{"compound": "gas-phase dissociative electron attachment e⁻ + PCl2(NEt2) → PCl(NEt2) + Cl⁻", "method": "CCSD(T)//ωB97X-D3(BJ)", "remark": "not checked against measurements", "thermochemical threshold Eth(0 K) [eV]": -0.04}
{"compound": "gas-phase dissociative electron attachment e⁻ + ScCp2H → ScCp2⁻ + H", "method": "B2GP-PLYP-D3(BJ)//ωB97X-D3(BJ)", "remark": "not checked against measurements; a ground state's spin is unsure", "thermochemical threshold Eth(0 K) [eV]": 2.98}
{"compound": "gas-phase dissociative ionization e⁻ + AlMe2(iPr-amd) → AlMe2 + iPr-amd⁺ (rearranged) + 2 e⁻", "system": "iPr-amd: N,N'-diisopropylacetamidinato", "method": "PBE0-D3(BJ)//ωB97X-D3(BJ)", "remark": "not checked against measurements", "thermochemical threshold Eth(0 K) [eV]": 10.65}
{"compound": "the gas-phase dissociative electron attachment e⁻ + InMe2Ph → InMePh + CH3⁻", "method": "CCSD(T)//ωB97X-D3(BJ)", "remark": "not checked against measurements", "thermochemical threshold Eth(0 K) [eV]": 2.70}
{"compound": "gas-phase dissociative electron attachment e⁻ + ScCl2(OtBu) → ScCl2 + OtBu⁻", "method": "ωB97M-V//ωB97X-D3(BJ)", "remark": "not checked against measurements; unsure, as CCSD(T) disagrees", "thermochemical threshold Eth(0 K) [eV]": 3.34}
{"compound": "gas-phase dissociative ionization e⁻ + AlMe(dmae) → Al(dmae) + CH3⁺ + 2 e⁻", "system": "dmae: 2-dimethylaminoethoxo", "method": "CCSD(T)//ωB97X-D3(BJ)", "remark": "not checked against measurements", "thermochemical threshold Eth(0 K) [eV]": 11.62}
{"compound": "formation of the ZrCl3(AsH3)⁺/Cl⁻ ion pair in electron collisions with free ZrCl4(AsH3) molecules", "method": "CCSD(T)//ωB97X-D3(BJ)", "remark": "not checked against measurements", "thermochemical threshold Eth(0 K) [eV]": 7.64}
{"compound": "gas-phase dissociative ionization e⁻ + Si(NEtMe)(OMe)2 → Si(NEtMe)(OMe) + OCH3⁺ (rearranged) + 2 e⁻", "method": "CCSD(T)//ωB97X-D3(BJ)", "remark": "not checked against measurements", "thermochemical threshold Eth(0 K) [eV]": 9.93}
{"compound": "dissociative electron ionization of gas-phase Mo(CO)5(thf) in which the charge goes to the released oxolane, with neutral Mo(CO)5 and 2 outgoing electrons", "system": "thf: tetrahydrofuran", "method": "B2GP-PLYP-D3(BJ)//ωB97X-D3(BJ)", "remark": "not checked against measurements", "thermochemical threshold Eth(0 K) [eV]": 10.58}
{"compound": "the gas-phase dissociative ionization e⁻ + Fe(CO)4(PF3) → Fe(CO)4⁺ + PF3 + 2 e⁻", "method": "PBE0-D3(BJ)//ωB97X-D3(BJ)", "remark": "not checked against measurements; the double hybrid and the other functionals disagree; a ground state's spin is unsure", "thermochemical threshold Eth(0 K) [eV]": 8.84}
{"compound": "gas-phase dissociative ionization e⁻ + Co(vtms)(CO)2(NO) → Co(vtms)(CO)2 + NO⁺ + 2 e⁻", "system": "vtms: vinyltrimethylsilane", "method": "B2GP-PLYP-D3(BJ)//ωB97X-D3(BJ)", "remark": "not checked against measurements; spin-contaminated", "thermochemical threshold Eth(0 K) [eV]": 10.48}
{"compound": "the gas-phase ion-pair formation e⁻ + CH2NMe2 → NMe2⁺ (rearranged) + CH2⁻ + e⁻", "system": "parent molecule: dimethylaminomethyl radical", "method": "B2GP-PLYP-D3(BJ)//ωB97X-D3(BJ)", "remark": "not checked against measurements", "thermochemical threshold Eth(0 K) [eV]": 9.25}